DFT results

r²SCAN run on WTiP2 (space group P-3m1) finished: volume = 15 Å³/atom
r2SCAN+rVV10 run on Cd2Sn2As3P (space group C2) finished: net magnetic moment = 0.0 μB/atom
PBEsol+DMFT at 600 K with a fixed double counting run on NiIr2Se4 (space group C2/m) finished: magnetic ions' share of the states at the poorer edge of the gap by DMFT, taken as 0 if there is no gap or a wide band sets it = 0.00 %
G0W0 with the Bethe-Salpeter equation (from r2SCAN) run on WSrN3 (space group P21/c) (remark: estimated for the indirect exciton, with the direct one at 2.23 eV) finished: calculated optical gap by G0W0 and the Bethe-Salpeter equation = 2.08 eV
r2SCAN+rVV10 run on CaZnSbH (space group P4/nmm) finished: density = 4.99 g/cm³, energy above competing phases = 39 meV/atom, cohesive energy = 2.86 eV/atom
r²SCAN run on chalcopyrite zinc silicon nitride finished: density = 4.93 g/cm³, energy above competing phases = 7 meV/atom, cohesive energy = 4.89 eV/atom
AFQMC on cohesion (with the RPA's size correction) run on GaCdCuS3 (space group Cm) finished: cohesive energy by AFQMC = 3.547 eV per atom, share of the cohesive energy that comes from correlation = 43 %
r2SCAN, harmonic run on Ir3SrGe2 (space group P6/mmm) finished: lowest optical phonon at Γ (negative if imaginary) by r2SCAN = 75 cm⁻¹, highest phonon at Γ without the LO shift by r2SCAN = 267 cm⁻¹, lowest phonon among the waves that double the cell (negative if imaginary) by r2SCAN = 9 cm⁻¹, most imaginary phonon (negative, or 0 if there is none) by r2SCAN = 0 cm⁻¹, top of the phonon spectrum by r2SCAN = 288 cm⁻¹, mean phonon frequency by r2SCAN = 140 cm⁻¹
HSE run on Na2HgTe2 (space group Ibam) finished: calculated band gap = 1.3 eV
HSE run on SrV4O8 (space group C2/m) finished: calculated least direct gap = 1.95 eV, density = 3.93 g/cm³, energy above competing phases = 84 meV/atom
r²SCAN run on HfCuSiAs (space group P4/nmm), (103) surface finished: work function = 4.3 eV
PBEsol+DMFT at 600 K with a fixed double counting, paramagnetic run on Ni3Fe4 (space group I4/mmm) finished: paramagnet's gap by DMFT = 0.0 eV, largest instantaneous local moment along one axis by DMFT = 2.56 μB, paramagnet's largest lasting local moment along one axis by DMFT = 2.19 μB